Relaxed structures from a DFT study of the etch step *In + *OH + HF(g) + HF(g) → *In-F + HF(g) + H2O(g) (HF turning OH into H2O, with a second HF as the proton's relay) on hydroxylated bixbyite In2O3(111), with 3.4 bridging OH per nm²

They can include metastable forms, forms that only their symmetry keeps from distorting, and reference structures, such as a clean host or a free molecule. Many lattices were held, and may come from another functional. Learned potentials proposed many of the starting structures, and made any amorphous part.

A slab (2 F, 14 H, 48 In and 78 O atoms), relaxed in r2SCAN+rVV10 with the first 49 atoms held:
142
Lattice="14.3236 0 0 -7.1618 12.4046 0 0 0 25" pbc="T T F"
H 4.276 0.312 6.001
H 11.913 3.546 6
H 5.291 8.563 6
H 0.086 6.326 6.257
H -1.729 9.163 6.256
H 1.632 9.319 6.257
O 4.125 0.157 6.938
O 12.12 3.493 6.937
O 5.232 8.755 6.94
O -0.043 6.332 7.211
O 1.694 9.202 7.211
O -1.659 9.272 7.21
O 3.449 5.996 7.622
O -3.697 6.417 7.621
O 0.241 12.394 7.621
O 8.838 3.029 7.812
O 5.363 3.233 7.812
O 7.277 6.14 7.812
O 10.528 0.131 7.859
O 2.008 3.218 7.858
O 8.942 9.053 7.859
In -1.904 5.331 8.169
In 3.492 8.091 8.17
In -1.595 11.385 8.169
In 3.666 1.933 8.328
In 7.031 1.986 8.265
In 10.812 2.209 8.328
In 9.084 5.096 8.264
In 5.364 5.319 8.264
In 7 8.26 8.328
In -0.003 8.269 8.389
In 1.7 5.216 8.525
In -3.497 8.32 8.525
In 1.79 11.269 8.525
In 0.347 2.245 8.673
In -5.394 10.978 8.673
In 5.04 11.583 8.672
O 1.87 0.644 8.817
O 12.826 1.298 8.816
O 6.782 10.46 8.818
O -0.257 4.351 9.133
O 3.517 10.007 9.134
O -3.268 10.448 9.133
O 5.279 0.783 9.196
O 11.002 4.181 9.196
O 5.197 7.437 9.195
O -1.653 7.294 9.305
O 1.667 7.327 9.305
O -0.021 10.185 9.306
O 7.336 2.223 10.346
O 5.459 4.937 10.33
O 8.722 5.18 10.346
O 3.476 2.355 10.524
O 7.455 8.204 10.531
O 10.543 1.827 10.564
O 1.942 4.893 10.694
O -3.911 8.264 10.692
O 1.955 11.649 10.727
O 0.299 2.028 10.847
O -5.563 11.146 10.847
O 5.258 11.646 10.856
In 2.059 0.876 11.164
In 5.403 1.304 11.197
In 12.553 1.35 11.155
In 10.496 4.025 11.217
In 5.571 7.064 11.212
In 6.889 10.18 11.173
In 0.009 4.152 11.317
In -3.588 10.327 11.308
In 3.57 10.324 11.341
In 7.163 4.109 11.384
In 3.816 4.231 11.472
In 1.792 6.949 11.474
In 8.904 6.969 11.479
In -2.061 7.379 11.46
In 0.267 10.48 11.484
In 8.765 1.176 11.567
O -0.283 6.262 11.789
O 1.888 9.037 11.828
O -1.612 9.528 11.768
O -1.92 3.393 11.945
O 5.2 9.036 11.954
O -3.262 12.385 11.953
O 6.857 0.074 12.144
O 10.842 5.906 12.146
O 3.767 6.422 12.13
O 5.583 3.046 12.389
O 8.894 3.256 12.426
O 6.997 6.012 12.396
O 1.653 1.003 13.31
O 12.716 0.957 13.294
O 7.211 10.469 13.31
O 0.282 3.961 13.5
O 3.32 4.091 13.485
O 9.028 7.454 13.488
O -3.908 10.181 13.464
O 3.618 10.675 13.531
O 9.084 0.731 13.679
O 1.49 7.012 13.842
O -1.872 7.614 13.802
O 0.317 10.259 13.811
In -0.329 6.051 13.984
In -1.807 9.672 13.952
In -1.658 3.086 14.108
In 2.088 9.116 14.071
In 5.387 9.4 14.129
In -3.731 12.35 14.11
In -7.117 12.393 14.222
In 7.148 0.063 14.302
In 3.506 6.074 14.346
In 10.987 0.206 14.409
In 10.663 6.332 14.352
In 8.958 2.941 14.521
In 1.893 2.954 14.508
In 5.201 3.199 14.469
In 7.286 6.278 14.48
In 8.76 9.278 14.476
O 3.832 8.124 14.748
O -1.98 5.071 14.819
O -1.912 11.579 14.838
O 7.009 2.16 14.887
O 8.966 5.035 14.936
O 5.47 5.249 14.931
O 10.927 2.283 14.995
O 3.665 1.843 15.072
O 6.939 8.294 15.082
O 0.043 1.949 15.423
O -5.457 11.409 15.416
O 5.584 11.44 15.373
O 2.168 4.813 15.72
O -4.066 8.143 15.711
F 1.941 9.91 16.184
H 2.572 10.9 16.294
H 5.501 11.392 16.332
H -0.102 1.961 16.376
H -5.386 11.544 16.368
F 3.066 11.884 16.354
H -0.805 11.637 16.48
O 0.142 11.877 16.519
H 0.636 11.032 16.551
H 2.303 4.825 16.673
H -4.207 7.998 16.652

A slab (2 F, 14 H, 48 In and 78 O atoms), relaxed in r2SCAN+rVV10 with the first 49 atoms held:
142
Lattice="14.3236 0 0 -7.1618 12.4046 0 0 0 25" pbc="T T F"
H 4.276 0.312 6.001
H 11.913 3.546 6
H 5.291 8.563 6
H 0.086 6.326 6.257
H -1.729 9.163 6.256
H 1.632 9.319 6.257
O 4.125 0.157 6.938
O 12.12 3.493 6.937
O 5.232 8.755 6.94
O -0.043 6.332 7.211
O 1.694 9.202 7.211
O -1.659 9.272 7.21
O 3.449 5.996 7.622
O -3.697 6.417 7.621
O 0.241 12.394 7.621
O 8.838 3.029 7.812
O 5.363 3.233 7.812
O 7.277 6.14 7.812
O 10.528 0.131 7.859
O 2.008 3.218 7.858
O 8.942 9.053 7.859
In -1.904 5.331 8.169
In 3.492 8.091 8.17
In -1.595 11.385 8.169
In 3.666 1.933 8.328
In 7.031 1.986 8.265
In 10.812 2.209 8.328
In 9.084 5.096 8.264
In 5.364 5.319 8.264
In 7 8.26 8.328
In -0.003 8.269 8.389
In 1.7 5.216 8.525
In -3.497 8.32 8.525
In 1.79 11.269 8.525
In 0.347 2.245 8.673
In -5.394 10.978 8.673
In 5.04 11.583 8.672
O 1.87 0.644 8.817
O 12.826 1.298 8.816
O 6.782 10.46 8.818
O -0.257 4.351 9.133
O 3.517 10.007 9.134
O -3.268 10.448 9.133
O 5.279 0.783 9.196
O 11.002 4.181 9.196
O 5.197 7.437 9.195
O -1.653 7.294 9.305
O 1.667 7.327 9.305
O -0.021 10.185 9.306
O 7.338 2.222 10.346
O 5.46 4.939 10.328
O 8.723 5.184 10.346
O 3.474 2.354 10.522
O 7.455 8.205 10.531
O 10.542 1.826 10.565
O 1.94 4.889 10.692
O -3.908 8.268 10.693
O 1.956 11.649 10.729
O 0.297 2.026 10.849
O -5.562 11.144 10.847
O 5.259 11.646 10.857
In 2.059 0.875 11.166
In 5.403 1.304 11.196
In 12.55 1.348 11.159
In 10.499 4.028 11.215
In 5.571 7.064 11.211
In 6.89 10.181 11.173
In 0.007 4.149 11.318
In -3.584 10.329 11.313
In 3.571 10.326 11.339
In 7.164 4.11 11.382
In 3.816 4.23 11.468
In 1.79 6.944 11.468
In 8.905 6.971 11.478
In -2.059 7.383 11.461
In 0.268 10.484 11.487
In 8.766 1.176 11.574
O -0.284 6.261 11.788
O 1.885 9.035 11.819
O -1.604 9.53 11.775
O -1.922 3.393 11.948
O 5.199 9.038 11.952
O -3.262 12.386 11.952
O 6.858 0.074 12.144
O 10.843 5.91 12.147
O 3.765 6.423 12.124
O 5.579 3.049 12.382
O 8.898 3.261 12.42
O 6.997 6.012 12.396
O 1.653 0.999 13.313
O 12.706 0.956 13.3
O 7.208 10.472 13.311
O 0.279 3.959 13.501
O 3.316 4.093 13.478
O 9.027 7.461 13.486
O -3.904 10.181 13.469
O 3.616 10.673 13.533
O 9.074 0.737 13.69
O 1.49 7.001 13.841
O -1.868 7.616 13.805
O 0.338 10.259 13.839
In -0.333 6.047 13.983
In 2.092 9.102 14.045
In -1.794 9.675 13.962
In -1.662 3.083 14.112
In 5.389 9.402 14.126
In -3.72 12.347 14.115
In -7.121 12.395 14.225
In 7.116 0.087 14.312
In 3.503 6.071 14.343
In 10.975 0.202 14.423
In -3.661 6.34 14.351
In 1.892 2.949 14.502
In 8.961 2.957 14.511
In 5.196 3.21 14.464
In 7.286 6.284 14.479
In 8.763 9.283 14.478
O 3.834 8.121 14.733
O -1.985 5.069 14.818
O -1.892 11.581 14.819
O 7.01 2.197 14.868
O 8.968 5.047 14.937
O 5.465 5.26 14.93
O 10.921 2.284 15.007
O 3.667 1.846 15.064
O 6.94 8.299 15.084
O 0.039 1.948 15.423
O -5.458 11.411 15.418
O 5.574 11.444 15.379
O 2.17 4.798 15.725
O -4.068 8.142 15.713
F 2.004 9.786 16.259
H 2.533 10.671 16.321
H 5.503 11.392 16.339
H -0.103 1.961 16.377
H -5.38 11.541 16.37
F 3.025 11.868 16.356
O 0.433 12.195 16.523
H 1.406 12.239 16.644
H 2.346 4.775 16.671
H -4.209 7.995 16.653
H 0.2 11.281 16.734

A slab (2 F, 14 H, 48 In and 78 O atoms), relaxed in r2SCAN+rVV10 with the first 49 atoms held:
142
Lattice="14.3236 0 0 -7.1618 12.4046 0 0 0 25" pbc="T T F"
H 4.276 0.312 6.001
H 11.913 3.546 6
H 5.291 8.563 6
H 0.086 6.326 6.257
H -1.729 9.163 6.256
H 1.632 9.319 6.257
O 4.125 0.157 6.938
O 12.12 3.493 6.937
O 5.232 8.755 6.94
O -0.043 6.332 7.211
O 1.694 9.202 7.211
O -1.659 9.272 7.21
O 3.449 5.996 7.622
O -3.697 6.417 7.621
O 0.241 12.394 7.621
O 8.838 3.029 7.812
O 5.363 3.233 7.812
O 7.277 6.14 7.812
O 10.528 0.131 7.859
O 2.008 3.218 7.858
O 8.942 9.053 7.859
In -1.904 5.331 8.169
In 3.492 8.091 8.17
In -1.595 11.385 8.169
In 3.666 1.933 8.328
In 7.031 1.986 8.265
In 10.812 2.209 8.328
In 9.084 5.096 8.264
In 5.364 5.319 8.264
In 7 8.26 8.328
In -0.003 8.269 8.389
In 1.7 5.216 8.525
In -3.497 8.32 8.525
In 1.79 11.269 8.525
In 0.347 2.245 8.673
In -5.394 10.978 8.673
In 5.04 11.583 8.672
O 1.87 0.644 8.817
O 12.826 1.298 8.816
O 6.782 10.46 8.818
O -0.257 4.351 9.133
O 3.517 10.007 9.134
O -3.268 10.448 9.133
O 5.279 0.783 9.196
O 11.002 4.181 9.196
O 5.197 7.437 9.195
O -1.653 7.294 9.305
O 1.667 7.327 9.305
O -0.021 10.185 9.306
O 7.324 2.251 10.334
O 5.444 4.941 10.338
O 8.717 5.214 10.334
O 10.548 1.843 10.527
O 3.48 2.346 10.538
O 7.449 8.218 10.533
O 1.938 4.881 10.699
O -3.91 8.283 10.704
O 1.953 11.647 10.697
O 0.294 2.012 10.865
O -5.559 11.139 10.861
O 5.266 11.644 10.855
In 2.055 0.871 11.17
In 5.446 1.307 11.192
In 12.528 1.346 11.18
In 10.506 4.052 11.215
In 5.557 7.073 11.216
In 6.885 10.182 11.191
In -0.002 4.138 11.328
In -3.596 10.32 11.331
In 3.57 10.337 11.328
In 7.163 4.141 11.384
In 8.768 1.199 11.486
In 3.812 4.219 11.492
In 1.784 6.928 11.466
In 8.899 6.985 11.481
In -2.058 7.39 11.47
In 0.256 10.492 11.471
O -0.295 6.253 11.79
O 1.879 9.026 11.783
O -1.629 9.542 11.811
O -3.231 12.377 11.891
O -1.932 3.389 11.963
O 5.192 9.038 11.972
O 10.84 5.932 12.148
O 6.873 0.057 12.159
O 3.761 6.42 12.155
O 5.6 3.043 12.402
O 8.891 3.331 12.395
O 6.993 6.037 12.397
O 12.632 0.944 13.313
O 7.202 10.483 13.344
O 1.699 0.909 13.362
O 9.148 0.845 13.49
O 0.271 3.933 13.507
O 3.319 4.057 13.501
O 9.04 7.5 13.479
O 3.593 10.663 13.501
O -3.916 10.295 13.599
O 1.485 6.977 13.824
O -1.869 7.629 13.831
O 0.362 10.201 13.824
In 3.639 0.03 14.004
In -0.345 6.023 13.983
In 2.103 9.089 13.978
In -1.772 9.687 14.003
In 14.296 0.005 14.217
In -1.683 3.043 14.151
In 5.347 9.419 14.152
In 7.362 0.006 14.364
In 3.487 6.051 14.366
In 10.654 6.345 14.36
In 10.843 0.166 14.517
In 1.881 2.924 14.527
In 8.977 2.956 14.479
In 5.251 3.182 14.488
In 7.277 6.281 14.479
In 8.729 9.277 14.516
O -2.004 5.055 14.8
O 3.771 8.138 14.808
O -1.75 11.623 14.815
O 7.063 2.126 14.924
O 8.958 5.054 14.919
O 5.463 5.241 14.931
O 3.699 1.833 15.079
O 10.897 2.267 15.077
O 6.892 8.281 15.06
O 0.044 1.91 15.396
O 5.441 11.443 15.391
O 2.163 4.781 15.729
O -4.102 8.131 15.732
O 1.928 11.883 15.731
O -5.884 11.168 15.838
H -5.072 11.504 16.244
H 5.621 11.344 16.343
H -0.058 1.8 16.365
H 2.265 4.778 16.686
H -4.231 7.988 16.675
H 1.872 12.037 16.679
H 7.666 11.129 16.803
F 6.942 11.224 17.647
H 14.126 0.258 17.961
F -0.155 1.226 17.999

A slab (2 F, 14 H, 48 In and 78 O atoms), relaxed in r2SCAN+rVV10 with the first 49 atoms held:
142
Lattice="14.3236 0 0 -7.1618 12.4046 0 0 0 25" pbc="T T F"
H 4.276 0.312 6.001
H 11.913 3.546 6
H 5.291 8.563 6
H 0.086 6.326 6.257
H -1.729 9.163 6.256
H 1.632 9.319 6.257
O 4.125 0.157 6.938
O 12.12 3.493 6.937
O 5.232 8.755 6.94
O -0.043 6.332 7.211
O 1.694 9.202 7.211
O -1.659 9.272 7.21
O 3.449 5.996 7.622
O -3.697 6.417 7.621
O 0.241 12.394 7.621
O 8.838 3.029 7.812
O 5.363 3.233 7.812
O 7.277 6.14 7.812
O 10.528 0.131 7.859
O 2.008 3.218 7.858
O 8.942 9.053 7.859
In -1.904 5.331 8.169
In 3.492 8.091 8.17
In -1.595 11.385 8.169
In 3.666 1.933 8.328
In 7.031 1.986 8.265
In 10.812 2.209 8.328
In 9.084 5.096 8.264
In 5.364 5.319 8.264
In 7 8.26 8.328
In -0.003 8.269 8.389
In 1.7 5.216 8.525
In -3.497 8.32 8.525
In 1.79 11.269 8.525
In 0.347 2.245 8.673
In -5.394 10.978 8.673
In 5.04 11.583 8.672
O 1.87 0.644 8.817
O 12.826 1.298 8.816
O 6.782 10.46 8.818
O -0.257 4.351 9.133
O 3.517 10.007 9.134
O -3.268 10.448 9.133
O 5.279 0.783 9.196
O 11.002 4.181 9.196
O 5.197 7.437 9.195
O -1.653 7.294 9.305
O 1.667 7.327 9.305
O -0.021 10.185 9.306
O 7.317 2.237 10.335
O 5.456 4.939 10.328
O 8.717 5.206 10.334
O 10.565 1.832 10.548
O 3.465 2.335 10.543
O 7.454 8.21 10.529
O 1.946 4.881 10.69
O -3.913 8.277 10.693
O 1.955 11.647 10.691
O 0.289 2.015 10.871
O -5.566 11.156 10.864
O 5.272 11.655 10.875
In 2.034 0.879 11.231
In 5.4 1.272 11.22
In 12.548 1.333 11.222
In 10.494 4.041 11.207
In 5.572 7.066 11.209
In 6.891 10.174 11.182
In 0.002 4.144 11.315
In -3.586 10.339 11.328
In 3.569 10.333 11.321
In 7.162 4.124 11.38
In 8.76 1.192 11.483
In 3.826 4.219 11.46
In 1.792 6.93 11.457
In 8.906 6.979 11.477
In -2.063 7.397 11.458
In 0.263 10.488 11.46
O -0.293 6.256 11.766
O 1.879 9.024 11.777
O -1.606 9.537 11.769
O 3.853 0.006 12.017
O -1.938 3.377 11.962
O 5.189 9.03 11.951
O 10.856 5.913 12.146
O 3.77 6.432 12.137
O 6.862 0.043 12.151
O 5.602 3.031 12.39
O 8.89 3.321 12.397
O 6.992 6.022 12.395
O 7.199 10.417 13.324
O 9.136 0.832 13.49
O 1.565 1.002 13.473
O 12.739 0.975 13.457
O 0.273 3.956 13.481
O 3.352 4.094 13.464
O 9.034 7.454 13.483
O -3.866 10.166 13.48
O 3.589 10.663 13.471
O 1.496 6.98 13.812
O -1.862 7.623 13.798
O 0.358 10.201 13.821
In -0.346 6.058 13.946
In 2.106 9.099 13.969
In -1.775 9.688 13.966
In -1.743 3.104 14.114
In 5.361 9.358 14.13
In -3.695 12.324 14.198
In 3.515 6.066 14.342
In 7.156 12.252 14.337
In 10.659 6.335 14.355
In 0.162 12.395 14.357
In 10.836 0.148 14.51
In 8.956 2.935 14.479
In 1.925 2.986 14.459
In 5.251 3.159 14.471
In 7.292 6.26 14.481
In 8.781 9.25 14.505
O -1.982 5.081 14.831
O 3.769 8.137 14.808
O -1.79 11.605 14.816
O 7.052 2.103 14.928
O 8.97 5.026 14.927
O 5.473 5.223 14.932
O 3.672 1.859 15.071
O 10.886 2.262 15.072
O 6.921 8.258 15.074
O -5.393 11.284 15.405
O 5.363 11.268 15.379
O -4.069 8.088 15.724
O 1.926 11.874 15.722
O 2.211 4.82 15.751
O -0.032 2.869 15.88
H 5.534 11.263 16.328
H -0.123 1.996 16.387
H -5.384 11.36 16.379
F -0.142 0.574 16.473
H -0.037 3.64 16.462
H 2.607 4.683 16.619
H -4.182 7.966 16.672
H 1.868 11.999 16.675
H -6.525 12.298 17.525
F -5.924 11.739 18.033

A slab (2 F, 14 H, 48 In and 78 O atoms), relaxed in r2SCAN+rVV10 with the first 49 atoms held:
142
Lattice="14.3236 0 0 -7.1618 12.4046 0 0 0 25" pbc="T T F"
H 4.276 0.312 6.001
H 11.913 3.546 6
H 5.291 8.563 6
H 0.086 6.326 6.257
H -1.729 9.163 6.256
H 1.632 9.319 6.257
O 4.125 0.157 6.938
O 12.12 3.493 6.937
O 5.232 8.755 6.94
O -0.043 6.332 7.211
O 1.694 9.202 7.211
O -1.659 9.272 7.21
O 3.449 5.996 7.622
O -3.697 6.417 7.621
O 0.241 12.394 7.621
O 8.838 3.029 7.812
O 5.363 3.233 7.812
O 7.277 6.14 7.812
O 10.528 0.131 7.859
O 2.008 3.218 7.858
O 8.942 9.053 7.859
In -1.904 5.331 8.169
In 3.492 8.091 8.17
In -1.595 11.385 8.169
In 3.666 1.933 8.328
In 7.031 1.986 8.265
In 10.812 2.209 8.328
In 9.084 5.096 8.264
In 5.364 5.319 8.264
In 7 8.26 8.328
In -0.003 8.269 8.389
In 1.7 5.216 8.525
In -3.497 8.32 8.525
In 1.79 11.269 8.525
In 0.347 2.245 8.673
In -5.394 10.978 8.673
In 5.04 11.583 8.672
O 1.87 0.644 8.817
O 12.826 1.298 8.816
O 6.782 10.46 8.818
O -0.257 4.351 9.133
O 3.517 10.007 9.134
O -3.268 10.448 9.133
O 5.279 0.783 9.196
O 11.002 4.181 9.196
O 5.197 7.437 9.195
O -1.653 7.294 9.305
O 1.667 7.327 9.305
O -0.021 10.185 9.306
O 7.316 2.245 10.334
O 5.446 4.932 10.333
O 8.714 5.215 10.336
O 10.55 1.841 10.531
O 3.478 2.341 10.53
O 7.452 8.215 10.537
O 1.945 4.886 10.697
O -3.907 8.283 10.7
O 1.963 11.646 10.703
O 0.287 2.018 10.857
O -5.568 11.14 10.867
O 5.263 11.644 10.86
In 2.054 0.877 11.186
In 5.417 1.276 11.215
In 12.532 1.346 11.19
In 10.503 4.051 11.216
In 5.568 7.033 11.192
In 6.887 10.187 11.173
In 0.002 4.142 11.326
In -3.581 10.333 11.328
In 3.571 10.353 11.331
In 7.163 4.128 11.385
In 8.758 1.203 11.48
In 3.813 4.207 11.485
In 1.794 6.933 11.47
In 8.906 6.988 11.487
In -2.057 7.393 11.466
In 0.264 10.491 11.471
O -0.288 6.262 11.783
O 1.91 9.039 11.809
O -1.605 9.532 11.792
O 5.177 9.012 11.896
O -1.933 3.389 11.964
O -3.266 12.381 11.96
O 6.873 0.045 12.152
O 10.839 5.934 12.152
O 3.771 6.418 12.157
O 5.596 3.035 12.394
O 8.89 3.332 12.4
O 6.992 6.03 12.402
O 12.634 0.928 13.337
O 1.651 0.971 13.333
O 7.11 10.477 13.375
O 9.134 0.829 13.472
O 0.273 3.955 13.499
O 3.317 4.051 13.489
O 9.015 7.492 13.496
O -3.899 10.207 13.515
O 3.704 10.637 13.582
O 1.489 6.985 13.824
O -1.867 7.629 13.826
O 0.377 10.203 13.831
In -0.345 6.035 13.977
In 2.112 9.091 14.004
In 5.366 9.243 14.012
In -1.771 9.69 13.985
In -1.688 3.06 14.14
In -3.674 12.345 14.134
In -0.009 0.019 14.244
In 3.485 6.022 14.36
In 10.655 6.351 14.362
In 0.181 12.401 14.375
In 10.818 0.188 14.517
In 1.879 2.929 14.518
In 8.963 2.954 14.485
In 5.232 3.147 14.479
In 7.287 6.257 14.487
In 8.748 9.298 14.516
O -2.001 5.065 14.805
O 3.78 8.102 14.812
O -1.783 11.61 14.801
O 7.056 2.115 14.915
O 8.966 5.05 14.931
O 5.467 5.22 14.922
O 3.67 1.828 15.084
O 10.888 2.289 15.051
O 6.899 8.277 15.083
O 0.028 1.974 15.408
O -5.536 11.396 15.438
O 2.165 4.79 15.731
O -4.111 8.133 15.735
O 1.933 11.874 15.723
O 5.476 11.918 15.782
H -0.207 1.94 16.35
H 5.405 11.085 16.267
H -5.494 11.524 16.394
H 1.969 12.203 16.633
H 2.336 4.771 16.678
H -4.202 8.003 16.684
H 12.725 0.423 16.789
F 12.781 1.128 17.545
H 11.184 1.146 17.863
F 10.274 0.91 17.974

A slab (1 F, 11 H, 48 In and 77 O atoms), relaxed in r2SCAN+rVV10 with the first 49 atoms held:
137
Lattice="14.3236 0 0 -7.1618 12.4046 0 0 0 25" pbc="T T F"
H 4.276 0.312 6.001
H 11.913 3.546 6
H 5.291 8.563 6
H 0.086 6.326 6.257
H -1.729 9.163 6.256
H 1.632 9.319 6.257
O 4.125 0.157 6.938
O 12.12 3.493 6.937
O 5.232 8.755 6.94
O -0.043 6.332 7.211
O 1.694 9.202 7.211
O -1.659 9.272 7.21
O 3.449 5.996 7.622
O -3.697 6.417 7.621
O 0.241 12.394 7.621
O 8.838 3.029 7.812
O 5.363 3.233 7.812
O 7.277 6.14 7.812
O 10.528 0.131 7.859
O 2.008 3.218 7.858
O 8.942 9.053 7.859
In -1.904 5.331 8.169
In 3.492 8.091 8.17
In -1.595 11.385 8.169
In 3.666 1.933 8.328
In 7.031 1.986 8.265
In 10.812 2.209 8.328
In 9.084 5.096 8.264
In 5.364 5.319 8.264
In 7 8.26 8.328
In -0.003 8.269 8.389
In 1.7 5.216 8.525
In -3.497 8.32 8.525
In 1.79 11.269 8.525
In 0.347 2.245 8.673
In -5.394 10.978 8.673
In 5.04 11.583 8.672
O 1.87 0.644 8.817
O 12.826 1.298 8.816
O 6.782 10.46 8.818
O -0.257 4.351 9.133
O 3.517 10.007 9.134
O -3.268 10.448 9.133
O 5.279 0.783 9.196
O 11.002 4.181 9.196
O 5.197 7.437 9.195
O -1.653 7.294 9.305
O 1.667 7.327 9.305
O -0.021 10.185 9.306
O 7.315 2.246 10.336
O 5.447 4.942 10.335
O 8.717 5.213 10.336
O 10.549 1.841 10.534
O 3.478 2.344 10.532
O 7.449 8.216 10.534
O 1.941 4.881 10.697
O -3.907 8.281 10.7
O 1.961 11.646 10.7
O 0.29 2.019 10.856
O -5.561 11.141 10.858
O 5.263 11.645 10.857
In 2.055 0.874 11.183
In 5.413 1.284 11.212
In 12.536 1.344 11.178
In 10.5 4.05 11.213
In 5.561 7.069 11.213
In 6.888 10.184 11.185
In 0 4.138 11.325
In -3.58 10.333 11.327
In 3.573 10.335 11.325
In 7.16 4.134 11.384
In 8.759 1.2 11.483
In 3.817 4.216 11.481
In 1.785 6.927 11.464
In 8.902 6.988 11.482
In -2.057 7.391 11.467
In 0.264 10.489 11.462
O -0.292 6.252 11.788
O 1.882 9.028 11.791
O -1.601 9.529 11.796
O -1.935 3.388 11.96
O 5.19 9.035 11.964
O -3.264 12.384 11.964
O 6.872 0.046 12.145
O 3.762 6.427 12.149
O 10.842 5.93 12.151
O 5.598 3.037 12.398
O 8.89 3.33 12.401
O 6.989 6.033 12.398
O 12.649 0.939 13.326
O 1.648 0.981 13.334
O 7.179 10.482 13.338
O 9.121 0.847 13.496
O 0.264 3.941 13.508
O 3.325 4.071 13.488
O 9.02 7.484 13.489
O -3.886 10.202 13.512
O 3.608 10.661 13.511
O 1.488 6.979 13.827
O -1.863 7.621 13.829
O 0.372 10.215 13.855
In -0.346 6.028 13.982
In 2.105 9.085 13.979
In -1.771 9.686 13.988
In -1.699 3.052 14.13
In 5.362 9.406 14.137
In -3.677 12.346 14.135
In 14.32 0 14.241
In 7.319 0.007 14.345
In 3.497 6.052 14.355
In 10.652 6.345 14.356
In 10.839 0.174 14.473
In 1.888 2.933 14.496
In 8.96 2.952 14.486
In 5.232 3.161 14.479
In 7.281 6.285 14.48
In 8.751 9.297 14.497
O -2.006 5.053 14.809
O 3.781 8.14 14.81
O -1.787 11.614 14.805
O 7.049 2.111 14.921
O 8.958 5.048 14.931
O 5.467 5.233 14.928
O 3.671 1.836 15.082
O 10.892 2.256 15.069
O 6.911 8.299 15.083
O 0.025 1.941 15.434
O -5.503 11.407 15.438
O 5.445 11.469 15.433
O 2.16 4.79 15.727
O -4.099 8.133 15.727
F 1.949 11.924 15.703
H -0.113 1.952 16.388
H 5.48 11.357 16.391
H -5.426 11.523 16.392
H 2.349 4.756 16.67
H -4.218 7.992 16.672
